ordered W0.5Mo0.5PI (space group Pmc21)
functional: r2SCAN+D3(BJ)
atomic volume: 22 Å3/atom